Relaxed structures from a DFT study of Mo substituting for Al at the coincidence interface of NiAl(110) with O-terminated α-quartz SiO2(0001)

They can include metastable forms and reference structures, such as a clean host or a free molecule. Learned potentials proposed many of the starting structures, and made any amorphous part.

A periodic cell (Al91MoNi92O96Si40), relaxed in r2SCAN with the first 54 atoms held:
320
Lattice="8.5906 0 0 0 20.2483 0 -0.2055 -1.1179 22.9978" pbc="T T T"
Al 0.323 1.729 0.011
Al 5.979 9.548 0.025
Al 0.394 13.598 -0.001
Ni 4.376 11.595 0.145
Ni 4.623 15.631 0.084
Ni 7.573 15.771 0.084
Al 6.074 5.73 0.183
Ni 1.766 19.882 0.2
Ni 4.412 19.917 0.238
Ni 7.407 20.069 0.189
Ni 7.306 3.6 0.286
Ni 2.131 4.267 0.263
Ni 1.568 7.398 0.301
Ni 7.726 11.599 0.334
Ni 4.506 3.777 0.377
Ni 7.671 7.635 0.387
Ni 3.167 9.546 0.438
Ni 1.755 11.624 0.533
O 2.204 10.683 20.132
Si 1.721 12.199 20.113
Si 6.151 -0.818 20.418
Si 1.805 7.101 20.401
Si 5.924 9.851 20.381
Si 6.051 14.707 20.443
Si 1.688 17.089 20.406
Si 5.831 4.633 20.533
Si 1.35 2.234 20.606
O 5.475 0.411 21.19
O 1.165 8.38 21.202
O 6.087 8.532 21.294
O 2.344 15.921 21.348
O 1.01 3.581 21.419
O 5.422 11.062 21.354
O 6.557 13.489 21.383
O 5.229 15.69 21.448
O 6.41 18.176 21.432
O 2.326 6.003 21.451
Al 2.36 9.73 21.535
O 0.728 17.831 21.503
O 6.87 3.853 21.569
O 1.46 12.817 21.64
O 1.416 0.973 21.668
O 4.889 5.296 21.715
Al -0.101 4.444 22.546
Al 3.287 5 22.596
Al 5.874 12.322 22.563
Al 5.809 16.915 22.613
Al 5.644 0.659 22.918
Al 0.334 8.46 22.94
Al 3.006 16.685 22.894
Al 0.069 16.781 22.876
Al 2.833 0.674 22.972
Al 2.891 12.56 22.989
Ni 1.487 14.754 22.977
Ni 4.698 13.743 1.828
Ni 4.66 17.8 1.848
Ni 7.375 17.822 1.784
Ni 7.423 13.747 1.923
Ni 1.735 17.778 1.921
Ni 1.723 1.564 2.049
Ni 7.418 1.663 1.991
Al 0.366 3.669 2.018
Al 0.321 15.752 1.983
Al 3.178 15.759 1.952
Al 6.056 15.773 1.989
Al 0.266 19.828 2.041
Ni 4.566 1.622 2.051
Ni 4.495 5.68 2.07
Ni 7.557 5.664 2.067
Al 3.196 7.748 2.058
Al 6.005 7.663 2.082
Ni 7.479 9.679 2.06
Al 6.045 11.725 2.064
Ni 1.756 13.725 2.097
Al 3.128 19.82 2.118
Al 6.001 19.872 2.053
Al 3.113 3.609 2.24
Al 6 3.681 2.193
Ni 1.761 5.715 2.178
Ni 4.717 9.727 2.191
Al 3.266 11.71 2.25
Al 0.372 7.72 2.265
Ni 1.692 9.741 2.315
Al 0.284 11.739 2.317
Al 0.279 1.618 4.05
Ni 1.759 15.781 3.97
Ni 4.627 15.794 4.01
Ni 7.435 15.779 4.031
Al 0.257 17.791 3.955
Al 3.202 17.797 3.969
Al 6.032 17.812 3.995
Ni 7.443 19.838 4.047
Al 3.141 1.609 4.101
Al 6.032 1.626 4.08
Ni 4.584 3.652 4.145
Ni 7.499 3.652 4.085
Al 0.317 5.677 4.141
Al 6.034 5.669 4.1
Ni 4.606 7.681 4.082
Ni 7.441 7.677 4.106
Al 0.289 13.782 4.111
Al 3.22 13.776 4.086
Al 6.025 13.777 4.061
Ni 1.69 19.826 4.052
Ni 4.609 19.837 4.053
Ni 1.681 3.642 4.157
Al 3.158 5.679 4.159
Ni 1.793 7.712 4.171
Al 0.285 9.731 4.216
Al 3.208 9.725 4.202
Al 6.064 9.713 4.158
Ni 4.662 11.734 4.207
Ni 1.773 11.751 4.238
Ni 7.414 11.769 4.208
Ni 1.742 17.843 5.903
Al 0.349 15.794 6.044
Ni 1.675 1.638 6.112
Ni 7.485 1.646 6.102
Ni 4.602 1.688 6.07
Al 3.118 3.67 6.141
Al 6.066 3.666 6.137
Ni 4.604 5.661 6.147
Ni 7.485 5.699 6.138
Al 6.027 7.696 6.129
Ni 1.766 13.757 6.135
Al 3.145 15.804 6.066
Al 6.013 15.817 6.138
Ni 7.432 17.799 6.071
Ni 4.605 17.854 6.098
Al 0.28 19.848 6.06
Al 6.043 19.846 6.09
Al 3.143 19.873 6.052
Al 0.301 3.686 6.179
Ni 1.714 5.716 6.183
Al 0.307 7.728 6.16
Al 3.193 7.714 6.156
Ni 4.636 9.729 6.217
Ni 7.455 9.735 6.175
Ni 1.738 9.764 6.223
Al 0.285 11.766 6.233
Al 3.205 11.758 6.217
Al 6.046 11.785 6.243
Ni 4.615 13.783 6.167
Ni 7.439 13.795 6.166
Al 0.392 17.834 7.927
Ni 4.55 -0.379 8.02
Al 3.138 1.657 8.042
Al 3.088 17.877 8.009
Ni 7.53 -0.384 8.124
Ni 1.684 -0.333 8.112
Al 6.04 1.596 8.052
Ni 4.547 3.665 8.107
Al 3.154 5.698 8.144
Al 6.08 5.687 8.1
Ni 1.784 7.743 8.135
Ni 7.431 7.736 8.127
Al 0.346 13.76 8.129
Ni 4.405 15.842 8.144
Ni 7.645 15.836 8.069
Al 0.291 1.674 8.159
Ni 7.53 3.682 8.21
Al 0.276 5.747 8.219
Ni 4.603 7.705 8.156
Al 0.276 9.745 8.204
Al 3.19 9.732 8.19
Al 6.063 9.751 8.173
Al 3.197 13.743 8.198
Ni 1.719 3.701 8.265
Ni 1.777 11.758 8.256
Ni 4.634 11.754 8.27
Al 5.96 13.908 8.279
Ni 1.757 15.736 8.271
Mo 6.008 17.822 8.287
Ni 7.384 11.832 8.358
Ni 6.083 15.985 9.844
Ni 4.595 1.662 9.907
Ni 7.745 17.96 9.901
Ni 1.804 1.696 9.993
Ni 7.349 1.705 10.018
Al 5.976 3.665 10.041
Ni 1.754 5.703 10.025
Ni 4.665 5.746 9.957
Ni 4.666 9.685 10.027
Ni 7.533 13.839 9.977
Ni 4.28 17.758 10.03
Ni 1.672 17.896 9.988
Ni 5.93 -0.479 10.076
Ni 7.401 5.637 10.141
Ni 0.307 7.671 10.057
Ni 7.431 9.646 10.099
Ni 1.72 9.731 10.052
Ni 1.728 13.665 10.083
Al 3.202 -0.334 10.151
Al 6.08 7.702 10.229
Al 3.238 11.649 10.344
Al 0.29 11.749 10.332
Al 3.173 15.731 10.349
Al 0.271 15.903 10.312
Al 0.195 -0.199 10.384
Al 3.138 7.711 10.422
Al 3.239 3.732 10.463
Al 0.374 3.631 10.605
Al 6.023 11.787 10.567
O 4.54 12.382 11.63
Al 6.128 17.788 11.605
O 7.611 11.288 11.698
O 3.097 14.556 11.719
Al 5.577 1.047 11.971
O 0.014 15.291 11.964
O 3.632 4.148 12.245
Al 0.924 8.007 12.215
O 4.506 17.415 12.246
Al 1.256 18.418 12.228
O 0.199 -0.372 12.317
O 0.631 4.175 12.32
Al 5.253 5.38 12.284
O 7.059 5.583 12.305
O 2.751 7.949 12.299
Si 3.907 13.516 12.682
O 7.041 1.519 12.788
O 7.08 17.308 12.976
O 2.651 19.174 12.953
O 4.391 1.696 13.068
O 0.435 9.402 13.095
Si 8.332 5.17 13.191
O 4.965 6.826 13.166
Si 8.126 10.708 13.18
Si 8.112 16.128 13.229
Si 3.932 18.35 13.423
Si 8.203 0.668 13.453
Si 3.989 3.154 13.489
Si 3.808 7.814 13.55
O 5.079 14.301 13.502
O 0.901 17.133 13.641
O 0.615 6.589 13.701
O 2.938 12.696 13.724
O 0.388 11.934 13.822
O 5.157 19.357 13.821
O 5.285 4.143 13.932
O 0.756 1.656 14.005
O 4.405 9.251 13.997
O 6.786 10.388 14.003
O 7.536 15.1 14.345
O 7.778 4.579 14.61
O 7.594 -0.232 14.675
O 2.911 3.081 14.683
Si 1.74 12.143 14.696
O 3.395 17.431 14.671
O 2.969 7.171 14.775
Si 6.06 14.547 14.787
Si 5.7 9.622 14.896
Si 1.833 17.255 15.047
Si 6.098 -0.649 15.13
Si 1.732 2.09 15.201
Si 6.297 4.369 15.222
Si 1.44 6.921 15.17
O 2.028 10.729 15.452
O 6.192 13.123 15.526
O 6.289 8.268 15.572
O 1.548 15.859 15.733
O 5.465 15.638 15.825
O 2.277 0.732 15.87
O 0.925 8.29 15.856
O 1.481 13.238 15.854
O 1.305 18.496 15.914
O 5.418 0.543 15.973
O 5.81 5.673 16.027
O 6.118 18.241 15.968
O 6.211 3.061 16.127
O 1.393 5.639 16.13
O 5.281 10.657 16.052
O 0.979 2.971 16.332
Si 1.541 9.641 16.562
Si 6.05 7.132 16.695
Si 5.715 12.081 16.667
Si 1.54 14.589 16.717
Si 1.768 -0.474 16.809
Si 5.768 16.903 16.792
Si 5.683 1.78 16.96
Si 1.245 4.354 17.115
O 2.83 9.238 17.44
O 4.395 12.6 17.425
O 0.369 10.244 17.499
O 7.389 7.027 17.604
O 4.769 7.485 17.601
O 0.213 14.674 17.636
O 2.897 14.702 17.584
O 0.503 -0.002 17.684
O 4.285 2.165 17.677
O 6.937 11.921 17.689
O 7.098 16.664 17.677
O 4.437 17.123 17.694
O 3.033 19.363 17.703
O 6.817 1.373 18.012
O 2.599 4.205 18.023
O -0.099 4.616 17.987
Si 3.87 8.534 18.447
Si 3.848 13.72 18.44
Si 8.057 11.125 18.518
Si 8.168 15.847 18.554
Si 3.891 18.349 18.61
Si 8.087 0.701 18.73
Si 7.956 5.977 18.691
Si 3.618 3.158 18.757
O 0.83 16.725 19.083
O 4.819 9.6 19.199
O 0.367 12.269 19.243
O 5.119 14.407 19.153
O 5.215 19.061 19.157
O 0.651 6.58 19.424
O 0.232 1.914 19.501
O 4.862 3.886 19.502
O 3.057 7.685 19.565
O 7.333 10.203 19.632
O 2.916 13.117 19.586
O 6.747 5.657 19.709
O 7.598 -0.41 19.787
O 2.785 2.335 19.865
O 7.427 15.328 19.877
O 2.957 17.927 19.852

A periodic cell (Al91MoNi92O96Si40), relaxed in r2SCAN with the first 54 atoms held:
320
Lattice="8.5906 0 0 0 20.2483 0 -0.2055 -1.1179 22.9978" pbc="T T T"
Al 0.323 1.729 0.011
Al 5.979 9.548 0.025
Al 0.394 13.598 -0.001
Ni 4.376 11.595 0.145
Ni 4.623 15.631 0.084
Ni 7.573 15.771 0.084
Al 6.074 5.73 0.183
Ni 1.766 19.882 0.2
Ni 4.412 19.917 0.238
Ni 7.407 20.069 0.189
Ni 7.306 3.6 0.286
Ni 2.131 4.267 0.263
Ni 1.568 7.398 0.301
Ni 7.726 11.599 0.334
Ni 4.506 3.777 0.377
Ni 7.671 7.635 0.387
Ni 3.167 9.546 0.438
Ni 1.755 11.624 0.533
O 2.204 10.683 20.132
Si 1.721 12.199 20.113
Si 6.151 -0.818 20.418
Si 1.805 7.101 20.401
Si 5.924 9.851 20.381
Si 6.051 14.707 20.443
Si 1.688 17.089 20.406
Si 5.831 4.633 20.533
Si 1.35 2.234 20.606
O 5.475 0.411 21.19
O 1.165 8.38 21.202
O 6.087 8.532 21.294
O 2.344 15.921 21.348
O 1.01 3.581 21.419
O 5.422 11.062 21.354
O 6.557 13.489 21.383
O 5.229 15.69 21.448
O 6.41 18.176 21.432
O 2.326 6.003 21.451
Al 2.36 9.73 21.535
O 0.728 17.831 21.503
O 6.87 3.853 21.569
O 1.46 12.817 21.64
O 1.416 0.973 21.668
O 4.889 5.296 21.715
Al -0.101 4.444 22.546
Al 3.287 5 22.596
Al 5.874 12.322 22.563
Al 5.809 16.915 22.613
Al 5.644 0.659 22.918
Al 0.334 8.46 22.94
Al 3.006 16.685 22.894
Al 0.069 16.781 22.876
Al 2.833 0.674 22.972
Al 2.891 12.56 22.989
Ni 1.487 14.754 22.977
Ni 4.692 13.731 1.833
Ni 4.661 17.791 1.834
Ni 7.374 17.808 1.774
Ni 7.421 13.738 1.914
Al 3.173 15.746 1.939
Ni 1.736 17.77 1.902
Ni 7.422 1.647 2.008
Al 0.361 3.655 2.036
Al 0.329 15.734 1.964
Al 6.053 15.759 1.973
Al 0.267 19.822 2.045
Ni 1.72 1.555 2.067
Ni 4.568 1.61 2.075
Ni 4.496 5.671 2.066
Ni 7.553 5.656 2.071
Al 6.007 7.649 2.082
Al 3.2 7.734 2.053
Ni 7.48 9.664 2.054
Al 6.046 11.711 2.068
Ni 1.759 13.706 2.098
Al 3.125 19.815 2.121
Al 6.002 19.863 2.061
Al 6.003 3.66 2.204
Ni 1.768 5.704 2.185
Ni 4.722 9.709 2.187
Al 3.114 3.592 2.251
Al 0.372 7.699 2.265
Ni 1.691 9.724 2.31
Al 0.282 11.72 2.317
Al 3.267 11.689 2.252
Ni 1.751 15.757 3.95
Al 0.267 17.771 3.911
Al 3.189 17.775 3.933
Al 6.034 13.749 4.045
Ni 4.614 15.769 3.978
Ni 7.456 15.758 3.986
Al 6.034 17.791 3.96
Al 0.279 1.595 4.094
Al 3.14 1.583 4.138
Al 6.036 1.595 4.112
Ni 7.493 3.621 4.116
Al 0.317 5.641 4.144
Al 6.032 5.635 4.109
Ni 7.441 7.65 4.105
Ni 4.608 7.651 4.078
Al 3.207 13.745 4.087
Al 0.299 13.751 4.111
Ni 1.687 19.811 4.072
Ni 4.599 19.81 4.062
Ni 7.458 19.811 4.069
Ni 1.683 3.613 4.181
Ni 4.591 3.609 4.169
Al 3.165 5.641 4.167
Ni 1.8 7.682 4.165
Al 0.286 9.7 4.21
Al 3.215 9.694 4.192
Al 6.066 9.686 4.155
Ni 1.767 11.709 4.241
Ni 4.665 11.712 4.219
Ni 7.424 11.74 4.222
Ni 1.721 17.806 5.861
Al 0.367 15.745 6.045
Al 3.129 15.754 6.04
Al 6.029 15.768 6.034
Ni 4.565 17.805 5.991
Ni 7.494 17.773 5.968
Ni 4.606 1.607 6.144
Ni 7.489 5.638 6.142
Al 6.032 7.638 6.128
Ni 4.612 13.749 6.137
Al 0.295 19.816 6.111
Al 3.133 19.829 6.079
Al 6.033 19.815 6.08
Ni 1.679 1.591 6.185
Ni 7.481 1.585 6.182
Al 0.301 3.624 6.216
Al 3.125 3.61 6.17
Al 6.065 3.601 6.178
Ni 4.609 5.606 6.158
Ni 1.714 5.658 6.182
Al 0.31 7.665 6.151
Al 3.198 7.655 6.152
Ni 1.742 9.691 6.196
Ni 4.635 9.672 6.203
Ni 7.468 9.67 6.157
Al 3.207 11.709 6.219
Ni 1.74 13.693 6.174
Ni 7.471 13.762 6.164
Al 0.287 11.723 6.274
Al 6.056 11.736 6.251
Al 0.367 17.782 7.949
Al 3.079 17.806 7.95
Ni 4.489 15.803 8.03
Ni 7.581 15.801 7.979
Al 6.031 17.781 7.955
Al 3.151 1.578 8.11
Ni 4.544 3.594 8.145
Al 3.158 5.63 8.146
Al 6.083 5.617 8.111
Ni 1.783 7.673 8.125
Ni 7.449 7.657 8.117
Ni 4.546 19.785 8.057
Ni 7.473 19.796 8.136
Al 6.038 1.525 8.158
Al 0.284 1.58 8.244
Al 0.285 5.675 8.23
Ni 4.603 7.646 8.154
Al 0.291 9.691 8.188
Al 3.19 9.663 8.183
Al 6.07 9.668 8.152
Al 3.225 13.723 8.191
Al 5.95 13.837 8.211
Ni 1.718 19.842 8.225
Ni 1.724 3.618 8.306
Ni 7.544 3.602 8.271
Ni 1.832 11.72 8.273
Ni 4.631 11.681 8.266
Mo 0.312 13.733 8.343
Ni 1.785 15.711 8.329
Ni 7.348 11.751 8.419
Ni 6.079 15.851 9.837
Ni 4.553 17.747 9.759
Ni 7.483 17.827 9.788
Ni 4.56 1.578 10.003
Ni 1.775 5.638 10.031
Ni 4.664 5.683 9.965
Ni 4.685 9.615 10.016
Ni 1.713 9.681 10.046
Ni 7.355 13.808 10.038
Ni 1.684 17.809 9.962
Ni 1.836 1.579 10.061
Ni 7.372 1.636 10.146
Al 5.968 3.594 10.079
Ni 7.396 5.584 10.144
Ni 0.326 7.619 10.061
Ni 7.456 9.561 10.07
Al 6.08 7.641 10.222
Ni 1.881 13.674 10.159
Ni 5.921 19.722 10.175
Al 0.13 -0.393 10.345
Al 3.301 -0.507 10.434
Al 3.143 7.655 10.418
Al 3.266 11.579 10.364
Al 0.332 11.725 10.354
Al 0.23 15.835 10.354
Al 3.323 15.815 10.381
Al 3.246 3.658 10.499
Al 0.391 3.576 10.61
Al 6.038 11.619 10.624
O 7.647 11.341 11.732
O 4.59 12.314 11.651
O 3.194 14.514 11.661
Al 6.019 17.514 11.659
Al 5.54 0.883 12.096
O 0.212 15.371 12.072
Al 0.944 8.058 12.203
Al 1.371 18.371 12.185
O 0.321 -0.422 12.313
O 3.634 4.138 12.267
O 0.648 4.19 12.307
Al 5.269 5.392 12.286
O 7.077 5.597 12.297
O 2.77 7.959 12.291
O 2.92 19.214 12.543
O 7.114 1.445 12.642
Si 3.977 13.491 12.668
O 4.613 17.175 12.678
O 7.224 17.397 12.917
O 0.473 9.442 13.113
O 4.46 1.722 13.167
Si 8.357 5.194 13.177
O 4.986 6.844 13.164
Si 8.162 10.747 13.203
Si 8.211 16.213 13.274
Si 8.285 0.659 13.383
Si 4.033 18.436 13.435
Si 4.016 3.18 13.525
Si 3.83 7.837 13.541
O 5.161 14.27 13.479
O 0.633 6.613 13.691
O 2.986 12.713 13.725
O 0.99 17.27 13.704
O 5.25 19.519 13.726
O 0.423 11.975 13.845
O 0.802 1.695 13.932
O 5.301 4.188 13.946
O 4.431 9.276 13.983
O 6.819 10.418 14.014
O 7.569 15.211 14.384
O 7.802 4.597 14.597
O 7.662 -0.163 14.656
O 2.931 3.096 14.714
Si 1.783 12.185 14.706
O 2.988 7.204 14.77
Si 6.097 14.601 14.78
O 3.311 17.943 14.805
Si 5.711 9.665 14.894
Si 6.166 -0.584 15.095
Si 1.835 17.399 15.148
Si 1.733 2.104 15.181
Si 6.327 4.406 15.226
Si 1.458 6.948 15.158
O 2.049 10.773 15.476
O 6.292 8.322 15.597
O 6.257 13.201 15.562
O 1.741 15.918 15.692
O 2.224 0.704 15.822
O 0.94 8.316 15.847
O 1.535 13.307 15.842
O 5.429 15.695 15.779
O 6.138 18.26 15.851
O 5.472 0.562 15.984
O 5.852 5.711 16.031
O 5.278 10.73 16.018
O 6.231 3.089 16.122
O 1.408 5.66 16.111
O 1.169 18.487 16.116
O 0.976 2.983 16.313
Si 1.545 9.669 16.563
Si 6.059 7.172 16.706
Si 5.725 12.138 16.66
Si 1.58 14.663 16.697
Si 5.747 16.965 16.739
Si 1.714 -0.418 16.866
Si 5.676 1.824 16.961
Si 1.239 4.375 17.092
O 2.826 9.259 17.45
O 4.389 12.666 17.386
O 0.358 10.265 17.488
O 0.2 14.793 17.529
O 4.253 2.21 17.626
O 7.389 7.075 17.63
O 4.76 7.496 17.596
O 4.394 17.232 17.595
O 0.46 0.138 17.691
O 6.917 11.937 17.71
O 2.875 14.752 17.651
O 7.043 16.728 17.678
O 2.985 -0.782 17.774
O -0.117 4.644 17.944
O 2.576 4.228 18.025
O 6.751 1.439 18.08
Si 3.865 8.543 18.448
Si 3.841 13.74 18.448
Si 8.051 11.138 18.519
Si 8.14 15.898 18.523
Si 3.87 18.399 18.599
Si 3.601 3.176 18.744
Si 7.952 5.991 18.686
Si 8.037 0.766 18.765
O 0.802 16.755 19.089
O 4.821 9.603 19.198
O 0.372 12.284 19.233
O 5.11 14.42 19.159
O 5.214 19.063 19.156
O 0.652 6.567 19.43
O 0.178 1.964 19.549
O 4.847 3.884 19.507
O 3.054 7.687 19.562
O 7.335 10.211 19.634
O 2.931 13.097 19.589
O 6.742 5.65 19.696
O 7.591 -0.397 19.783
O 2.766 2.322 19.829
O 7.419 15.313 19.832
O 2.962 17.907 19.833

A periodic cell (Al91MoNi92O96Si40), relaxed in r2SCAN with the first 54 atoms held:
320
Lattice="8.5906 0 0 0 20.2483 0 -0.2055 -1.1179 22.9978" pbc="T T T"
Al 0.323 1.729 0.011
Al 5.979 9.548 0.025
Al 0.394 13.598 -0.001
Ni 4.376 11.595 0.145
Ni 4.623 15.631 0.084
Ni 7.573 15.771 0.084
Al 6.074 5.73 0.183
Ni 1.766 19.882 0.2
Ni 4.412 19.917 0.238
Ni 7.407 20.069 0.189
Ni 7.306 3.6 0.286
Ni 2.131 4.267 0.263
Ni 1.568 7.398 0.301
Ni 7.726 11.599 0.334
Ni 4.506 3.777 0.377
Ni 7.671 7.635 0.387
Ni 3.167 9.546 0.438
Ni 1.755 11.624 0.533
O 2.204 10.683 20.132
Si 1.721 12.199 20.113
Si 6.151 -0.818 20.418
Si 1.805 7.101 20.401
Si 5.924 9.851 20.381
Si 6.051 14.707 20.443
Si 1.688 17.089 20.406
Si 5.831 4.633 20.533
Si 1.35 2.234 20.606
O 5.475 0.411 21.19
O 1.165 8.38 21.202
O 6.087 8.532 21.294
O 2.344 15.921 21.348
O 1.01 3.581 21.419
O 5.422 11.062 21.354
O 6.557 13.489 21.383
O 5.229 15.69 21.448
O 6.41 18.176 21.432
O 2.326 6.003 21.451
Al 2.36 9.73 21.535
O 0.728 17.831 21.503
O 6.87 3.853 21.569
O 1.46 12.817 21.64
O 1.416 0.973 21.668
O 4.889 5.296 21.715
Al -0.101 4.444 22.546
Al 3.287 5 22.596
Al 5.874 12.322 22.563
Al 5.809 16.915 22.613
Al 5.644 0.659 22.918
Al 0.334 8.46 22.94
Al 3.006 16.685 22.894
Al 0.069 16.781 22.876
Al 2.833 0.674 22.972
Al 2.891 12.56 22.989
Ni 1.487 14.754 22.977
Ni 4.698 13.741 1.826
Ni 4.661 17.797 1.836
Ni 7.374 17.822 1.772
Ni 7.427 13.745 1.922
Al 3.175 15.753 1.943
Ni 1.737 17.777 1.9
Ni 7.422 1.658 2
Al 0.363 3.67 2.027
Al 0.325 15.745 1.97
Al 6.059 15.77 1.978
Al 0.272 19.833 2.034
Ni 1.722 1.574 2.053
Ni 4.566 1.62 2.064
Ni 4.498 5.686 2.068
Ni 7.556 5.67 2.071
Al 3.198 7.747 2.058
Al 6.008 7.663 2.084
Ni 7.482 9.674 2.055
Al 6.048 11.722 2.073
Ni 1.755 13.717 2.104
Al 3.122 19.826 2.113
Al 6.001 19.873 2.051
Al 3.118 3.61 2.247
Al 6.002 3.678 2.199
Ni 1.767 5.714 2.182
Ni 4.718 9.725 2.193
Al 0.375 7.718 2.266
Ni 1.696 9.739 2.319
Al 0.283 11.734 2.325
Al 3.267 11.707 2.256
Al 0.271 17.792 3.911
Al 3.184 17.794 3.933
Ni 1.747 15.773 3.954
Ni 4.621 15.796 3.983
Ni 7.458 15.777 4.006
Al 6.038 17.811 3.961
Ni 4.597 19.833 4.038
Ni 7.461 19.837 4.04
Al 0.282 1.621 4.069
Al 3.141 1.61 4.118
Al 6.035 1.624 4.089
Ni 7.497 3.647 4.103
Al 0.319 5.673 4.144
Al 6.036 5.662 4.107
Ni 4.61 7.674 4.081
Ni 7.444 7.676 4.111
Al 0.292 13.772 4.133
Al 3.214 13.769 4.091
Al 6.036 13.773 4.054
Ni 1.686 19.836 4.055
Ni 1.683 3.643 4.169
Ni 4.592 3.64 4.163
Al 3.165 5.672 4.165
Ni 1.8 7.708 4.17
Al 0.289 9.727 4.221
Al 3.217 9.722 4.208
Al 6.066 9.715 4.163
Ni 4.667 11.735 4.221
Ni 7.423 11.766 4.236
Ni 1.773 11.741 4.254
Ni 1.718 17.842 5.881
Al 0.363 15.786 6.049
Al 3.136 15.797 6.03
Ni 4.565 17.849 5.981
Ni 7.5 17.803 5.973
Al 6.045 19.848 6.042
Al 3.135 19.871 6.048
Ni 1.676 1.63 6.146
Ni 7.482 1.633 6.139
Ni 4.612 1.657 6.109
Ni 7.492 5.687 6.143
Al 6.03 7.685 6.134
Ni 4.623 13.804 6.14
Al 6.029 15.804 6.061
Al 0.285 19.853 6.081
Al 0.306 3.671 6.198
Al 3.122 3.655 6.155
Al 6.071 3.651 6.162
Ni 4.61 5.643 6.154
Ni 1.718 5.713 6.181
Al 0.313 7.72 6.163
Al 3.204 7.706 6.157
Ni 4.646 9.724 6.224
Ni 7.457 9.718 6.172
Ni 1.748 9.757 6.225
Al 3.22 11.762 6.236
Ni 1.76 13.751 6.184
Ni 7.44 13.807 6.231
Al 0.291 11.766 6.26
Al 6.049 11.793 6.275
Al 6.024 17.807 7.94
Al 3.082 17.868 7.939
Ni 4.46 15.832 8.037
Ni 7.612 15.844 8.026
Al 0.368 17.846 7.97
Ni 4.581 19.848 7.99
Al 3.146 1.628 8.066
Al 6.049 1.588 8.108
Ni 4.544 3.652 8.123
Al 3.158 5.683 8.146
Al 6.088 5.67 8.11
Ni 1.797 7.734 8.132
Ni 7.437 7.729 8.132
Ni 7.466 19.848 8.105
Ni 1.701 -0.358 8.15
Al 0.283 1.629 8.198
Ni 7.553 3.663 8.246
Al 0.286 5.739 8.224
Ni 4.61 7.69 8.159
Al 0.291 9.727 8.212
Al 3.202 9.727 8.194
Al 6.071 9.745 8.188
Al 0.353 13.788 8.222
Al 3.22 13.756 8.217
Ni 1.722 3.673 8.282
Ni 1.782 11.767 8.267
Ni 4.664 11.766 8.337
Ni 1.798 15.765 8.303
Ni 7.43 11.808 8.374
Mo 6.005 13.899 8.39
Ni 4.558 17.81 9.746
Ni 6.046 15.885 9.824
Ni 7.435 17.896 9.781
Ni 4.577 1.656 9.937
Ni 1.815 1.639 10.018
Ni 1.765 5.671 10.03
Ni 4.669 5.733 9.964
Ni 4.663 9.66 10.043
Ni 1.728 17.883 9.974
Ni 5.918 -0.461 10.142
Ni 7.386 1.681 10.089
Al 5.979 3.646 10.055
Ni 7.409 5.624 10.147
Ni 0.325 7.656 10.058
Ni 7.439 9.645 10.117
Ni 1.743 9.714 10.056
Ni 7.535 13.875 10.145
Al 3.286 -0.406 10.168
Al 6.093 7.69 10.232
Ni 1.816 13.683 10.152
Al 0.136 -0.351 10.341
Al 0.343 11.75 10.333
Al 0.267 15.991 10.271
Al 3.135 7.686 10.428
Al 3.236 11.63 10.373
Al 3.332 15.855 10.398
Al 3.249 3.706 10.482
Al 0.391 3.611 10.614
Al 6.013 11.85 10.578
O 7.638 11.265 11.669
O 4.513 12.332 11.672
O 3.117 14.547 11.661
Al 5.981 17.607 11.683
O 0.091 15.296 11.913
Al 5.551 0.994 11.996
Al 0.927 7.997 12.218
Al 1.359 18.391 12.226
O 0.244 -0.437 12.283
O 3.642 4.126 12.262
O 0.639 4.165 12.327
Al 5.256 5.371 12.291
O 7.064 5.568 12.305
O 2.754 7.932 12.303
O 4.503 17.194 12.553
O 7.096 1.472 12.668
Si 3.895 13.515 12.673
O 7.163 17.307 12.92
O 2.728 19.151 12.971
O 4.445 1.69 13.137
O 0.447 9.395 13.099
Si 8.338 5.163 13.193
O 4.978 6.824 13.166
Si 8.129 10.696 13.165
Si 8.167 16.112 13.192
Si 8.241 0.633 13.39
Si 4.005 3.148 13.515
O 5.071 14.281 13.496
Si 3.812 7.801 13.552
O 0.954 17.108 13.648
Si 3.951 18.305 13.553
O 0.617 6.585 13.7
O 2.9 12.732 13.718
O 0.369 11.931 13.821
O 5.183 19.347 13.843
O 0.782 1.636 13.954
O 5.288 4.154 13.952
O 4.397 9.242 14.004
O 6.775 10.375 13.963
O 7.553 15.073 14.279
O 7.612 -0.208 14.64
O 7.783 4.576 14.613
O 2.91 3.069 14.693
Si 1.72 12.152 14.694
O 2.977 7.149 14.775
Si 6.075 14.554 14.756
Si 5.699 9.625 14.884
O 3.354 17.54 14.874
Si 6.135 -0.639 15.136
Si 1.782 17.274 15.114
Si 1.724 2.072 15.183
Si 6.306 4.379 15.235
Si 1.445 6.913 15.169
O 2.021 10.737 15.446
O 6.213 13.146 15.529
O 6.298 8.284 15.578
O 5.497 15.668 15.78
O 1.495 15.867 15.776
O 2.253 0.709 15.858
O 0.937 8.287 15.851
O 1.459 13.239 15.858
O 5.453 0.548 15.982
O 5.825 5.687 16.033
O 5.289 10.678 16.026
O 6.171 18.256 15.983
O 1.18 18.502 15.953
O 6.215 3.073 16.143
O 1.389 5.63 16.123
O 0.961 2.959 16.307
Si 1.545 9.643 16.556
Si 6.06 7.147 16.7
Si 5.726 12.094 16.656
Si 1.529 14.579 16.735
Si 1.735 -0.48 16.816
Si 5.793 16.909 16.781
Si 5.686 1.789 16.97
Si 1.234 4.339 17.099
O 2.838 9.247 17.432
O 4.405 12.605 17.417
O 0.372 10.238 17.498
O 7.397 7.038 17.611
O 4.775 7.494 17.603
O 2.903 14.699 17.574
O 0.502 0.036 17.706
O 4.278 2.163 17.671
O 6.943 11.917 17.681
O 0.218 14.641 17.677
O 7.116 16.642 17.668
O 4.468 17.12 17.694
O 3.013 19.327 17.681
O 6.803 1.393 18.042
O 2.585 4.189 18.012
O -0.107 4.614 17.973
Si 3.87 8.54 18.445
Si 3.852 13.719 18.435
Si 8.059 11.12 18.515
Si 8.174 15.836 18.564
Si 3.894 18.342 18.6
Si 8.076 0.718 18.748
Si 7.958 5.973 18.688
Si 3.612 3.155 18.753
O 0.832 16.723 19.083
O 4.815 9.604 19.202
O 0.365 12.262 19.247
O 5.122 14.405 19.152
O 5.207 19.072 19.156
O 0.654 6.567 19.428
O 0.214 1.933 19.519
O 4.853 3.889 19.502
O 3.052 7.687 19.558
O 7.331 10.199 19.628
O 2.914 13.115 19.578
O 6.747 5.652 19.703
O 7.599 -0.408 19.793
O 2.962 17.917 19.845
O 2.782 2.328 19.86
O 7.426 15.339 19.89
